DFT results

Fe4Co2SiAs (R-3m)
functional: r2SCAN
largest atomic moment: 2.86 μB
magnetisation: 1.51 T
size of the spin polarisation at Fermi level: 26 %
lead of parallel spins over the best other order: 50 meV per magnetic atom

KLa2NbO6 (C2/m)
functional: r2SCAN
density: 5.32 g/cm³
energy above competing phases: -32 meV/atom
cohesive energy: 6.51 eV/atom